transition-state theory on HSE06-D3(BJ)//r²SCAN+rVV10 run on methylated amorphous SiO2 with 2.8 × 10¹⁴ Si-CH3/cm² and 1.4 × 10¹⁴ OH/cm² (SiOCH model), reaction O-H* + Ru(EtCp)2 → O-Ru(EtCp)* + EtCpH (Ru(EtCp)2 = bis(ethylcyclopentadienyl)ruthenium) at a full inhibitor layer of (tert-butyl)(dimethylamino)dimethylsilane (bound by SiMe2(tBu)(NMe2) + H* → SiC6H15* + C2H7N; 0.7 per nm²), 1.45 nm² cell, gas at 10 Pa (remark: not checked against measurements; one patch of a glass that a learned potential made; the slab may have a lower form; with estimated vibrations) finished: E_a(from adsorbed state, 250 °C) in the Arrhenius rate law = 2.67 eV, log10 of the rate constant from the adsorbed state in s⁻¹ at 250 °C = -12.5, log10 of the backward rate constant (s⁻¹) at 250 °C = 8.2, Arrhenius activation energy of the gaseous product's desorption step, 250 °C = 1.17 eV, log10 of the rate coefficient for desorption of the gaseous product in s⁻¹ at 250 °C = 8.0, log10 of the fraction of impinging molecules that react at 250 °C = -23.5